RPBE//rev-vdW-DF2 gives the reaction CoCp(CO)2* → CoCp(CO)* + CO* on Co(0001) an activation energy from the adsorbed reactant of 0.12 eV and a transition-state energy referenced to the vapour-phase reactant of -0.35 eV.